wurtzite AlN with Ca on 18.8% of the cation sites and compensating vacancies on 6.25% of the N sites, stress-free, one quasi-random Al39Ca9N45 cell
functional: r2SCAN+rVV10
effective CN of Al: 3.8
mean interatomic distance from Al to its bonded neighbors: 1.893 Å
effective CN of Ca: 3.6
mean interatomic distance from Ca to its bonded neighbors: 2.304 Å
effective CN of N: 3.5
mean interatomic distance from N to its bonded neighbors: 1.903 Å

Sc-doped layered hexagonal AlN (25% of cation sites, layers held flat), in-plane lattice fixed to that of wurtzite (0001) at -3% biaxial strain, one Al₃₆Sc₁₂N₄₈ special quasirandom structure
functional: r2SCAN+rVV10
effective CN of Al: 3.1
mean interatomic distance from Al to its bonded neighbors: 1.771 Å
effective CN of Sc: 3.9
mean interatomic distance from Sc to its bonded neighbors: 1.982 Å
effective CN of N: 3.1
mean interatomic distance from N to its bonded neighbors: 1.803 Å

layered hexagonal (held flat) AlN with Sc on 41.7% of the cation sites, clamped to the wurtzite phase's (0001) plane at -3% biaxial strain, one quasi-random Al28Sc20N48 cell
functional: r2SCAN+rVV10
effective CN of Al: 3.2
mean interatomic distance from Al to its bonded neighbors: 1.801 Å
effective CN of Sc: 4.0
mean interatomic distance from Sc to its bonded neighbors: 1.998 Å
effective CN of N: 3.2
mean interatomic distance from N to its bonded neighbors: 1.860 Å

wurtzite AlN with Ca on 8.33% of the cation sites and Si on 8.33% of the cation sites, (0001) film at +3% biaxial strain, one quasi-random Al40Ca4Si4N48 cell
functional: r2SCAN+rVV10
effective CN of Al: 3.9
mean interatomic distance from Al to its bonded neighbors: 1.917 Å
effective CN of Ca: 4.1
mean interatomic distance from Ca to its bonded neighbors: 2.256 Å
effective CN of Si: 3.9
mean interatomic distance from Si to its bonded neighbors: 1.804 Å

rs-AlN with 25 cation% Ca and 25 cation% Hf, zero external stress, random alloy modelled by one Al₂₄Ca₁₂Hf₁₂N₄₈ SQS
functional: r2SCAN+rVV10
effective CN of Al: 4.7
mean interatomic distance from Al to its bonded neighbors: 2.031 Å
effective CN of Hf: 5.7
mean interatomic distance from Hf to its bonded neighbors: 2.189 Å
effective CN of Ca: 5.7
mean interatomic distance from Ca to its bonded neighbors: 2.371 Å

zinc blende Al0.75Sc0.25N with Zn on 8.33% of the cation sites and O on 8.33% of the anion sites, stress-free, one quasi-random Al32Sc12Zn4N44O4 cell
functional: r2SCAN+rVV10
effective CN of Al: 4.0
mean interatomic distance from Al to its bonded neighbors: 1.903 Å
effective CN of Sc: 4.0
mean interatomic distance from Sc to its bonded neighbors: 2.054 Å
effective CN of Zn: 3.7
mean interatomic distance from Zn to its bonded neighbors: 2.012 Å

Ca-Zr co-doped wurtzite AlN with 8.33% Ca and 8.33% Zr on the cation sites, (0001) thin film under -3% biaxial strain, one quasirandom Al₄₀Ca₄Zr₄N₄₈ supercell
functional: r2SCAN+rVV10
effective CN of Al: 3.9
mean interatomic distance from Al to its bonded neighbors: 1.877 Å
effective CN of Ca: 4.0
mean interatomic distance from Ca to its bonded neighbors: 2.222 Å
effective CN of Zr: 4.1
mean interatomic distance from Zr to its bonded neighbors: 2.048 Å

columnar-ordered Y-substituted wurtzite AlN (Y on 16.7% of cation sites, filled columns parallel to the c axis), Al₄₀Y₈N₄₈ supercell, zero stress
functional: r2SCAN+rVV10
effective CN of Al: 4.0
mean interatomic distance from Al to its bonded neighbors: 1.902 Å
effective CN of Y: 4.2
mean interatomic distance from Y to its bonded neighbors: 2.245 Å
effective CN of N: 3.6
mean interatomic distance from N to its bonded neighbors: 1.917 Å

layered hexagonal (held flat) Al0.67Sc0.33N with Y on 2.08% of the cation sites, stress-free, one quasi-random Al31Sc16YN48 cell
functional: r2SCAN+rVV10
effective CN of Al: 4.6
mean interatomic distance from Al to its bonded neighbors: 1.980 Å
effective CN of Sc: 4.8
mean interatomic distance from Sc to its bonded neighbors: 2.112 Å
effective CN of Y: 4.9
mean interatomic distance from Y to its bonded neighbors: 2.217 Å

Ca-Si co-doped wurtzite AlN with 16.7% Ca and 16.7% Si on the cation sites, (0001) thin film under 0% biaxial strain, one quasirandom Al₃₂Ca₈Si₈N₄₈ supercell
functional: r2SCAN+rVV10
effective CN of Al: 3.8
mean interatomic distance from Al to its bonded neighbors: 1.893 Å
effective CN of Ca: 4.0
mean interatomic distance from Ca to its bonded neighbors: 2.254 Å
effective CN of Si: 3.8
mean interatomic distance from Si to its bonded neighbors: 1.772 Å

Gd-doped layered hexagonal AlN (16.7% of cation sites, layers held flat), in-plane lattice fixed to that of wurtzite (0001) at -1% biaxial strain, one Al₄₀Gd₈N₄₈ special quasirandom structure
functional: r2SCAN+rVV10
effective CN of Al: 3.3
mean interatomic distance from Al to its bonded neighbors: 1.818 Å
effective CN of Gd: 4.1
mean interatomic distance from Gd to its bonded neighbors: 2.196 Å
effective CN of N: 3.0
mean interatomic distance from N to its bonded neighbors: 1.827 Å

wurtzite Al0.67Sc0.33N with Ca on 6.25% of the cation sites and compensating vacancies on 2.08% of the N sites, stress-free, one quasi-random Al29Sc16Ca3N47 cell
functional: r2SCAN+rVV10
effective CN of Al: 3.9
mean interatomic distance from Al to its bonded neighbors: 1.906 Å
effective CN of Sc: 4.0
mean interatomic distance from Sc to its bonded neighbors: 2.089 Å
effective CN of Ca: 3.8
mean interatomic distance from Ca to its bonded neighbors: 2.298 Å